Simulation summary

monoclinic HfO2 [P21/c], O-site P, O site with 3 Hf ligands, mean bond length 2.08 Å, net spin moment 1 μB when the charge is 0 and 0 μB when it is -1 by DD-r2SCAN (remark: one charge is never the lowest (negative U); the host also self-traps holes; such barriers missed their lab check, and real ones can be far lower) => Marcus barrier for valence-band hole capture by the -1 charge state 1.98 eV
zincblende Si0.5Ge0.5 [F-43m], H interstitial, ordered-alloy cell, spin magnetization 0 μB with defect charge +1 and 1 μB with defect charge 0, defect charge 0 taken in a metastable atomic arrangement by HISS (remark: one charge is never the lowest (negative U); such barriers missed their lab check, and real ones can be far lower) => Marcus electron-capture barrier, q = +1 0.09 eV, Marcus barrier for valence-band hole capture by the 0 charge state 2.29 eV
beta-Ga2O3 [C2/m], Ga-site Mg, Ga site with 6 O ligands, mean bond length 2.00 Å, net spin moment 1 μB when the charge is 0 and 0 μB when it is -1 by HISS (remark: the host also self-traps holes; this level is far from its measurements; such barriers missed their lab check, and real ones can be far lower) => Marcus barrier for valence-band hole capture by the -1 charge state 0.00 eV
diamond cubic Si, substitutional Ag dopant, N↑ − N↓ equivalent to 1 μB at q = 0 and 2 μB at q = -1 by HSE06 (remark: the spin is unsure; other motions may carry the capture; such barriers missed their lab check, and real ones can be far lower) => Marcus barrier for valence-band hole capture by the -1 charge state 0.80 eV
β-Si3N4, H interstitial, total magnetization (μB): 1 for q = 0, 0 for q = -1, metastable minimum for q = -1 by HISS (remark: one charge is never the lowest (negative U); other motions may carry the capture; one vibration describes it poorly; such barriers missed their lab check, and real ones can be far lower) => Marcus electron-capture barrier, q = 0 0.18 eV
alpha-GaN, complex formed by Ga-site B and a Ga vacancy, N↑ − N↓ equivalent to 2 μB at q = -1 and 1 μB at q = -2 by HSE06 (remark: such barriers missed their lab check, and real ones can be far lower) => Marcus electron-capture barrier, q = -1 0.28 eV, Marcus barrier for valence-band hole capture by the -2 charge state 0.69 eV
monoclinic ZrO2 [P21/c], O-site S, 3-fold Zr-coordinated O site, mean distance 2.09 Å, total magnetic moment 0 μB for q = +6 and 1 μB for q = +5, metastable configuration for q = +6 by HISS (remark: it has rearranged away from the named sites; one charge is never the lowest (negative U); an unsure charge correction; other motions may carry the capture; the carrier moves to other atoms on the way, and a lower barrier may exist; one vibration describes it poorly; such barriers missed their lab check, and real ones can be far lower) => Marcus electron-capture barrier, q = +6 0.01 eV
α-quartz SiO2 [P3221], interstitial Ir, net spin 0 μB at charge -1 and 1 μB at charge -2, in a metastable form at charge -2 by HISS (remark: one vibration describes it poorly; from an extrapolated curve; such barriers missed their lab check, and real ones can be far lower) => Marcus electron-capture barrier, q = -1 0.41 eV